B on Si's site with added H near the interface of Si4O5N2 on Si(001), 7.7 Å into the Si from interface 1 by r2SCAN (remark: one site in one model; not checked against measurements) → H binding energy for a Fermi level at the top of the Si valence band, measured from interstitial H lying 5.5 Å into the Si (positive means bound) 0.79 eV, BE vs. interstitial H at depth 5.5 Å in Si (EF at Si midgap, positive = bound) 0.79 eV, H binding energy referenced to an interstitial site 5.5 Å inside the Si (Fermi energy at the CBM of Si, positive if favorable) 0.48 eV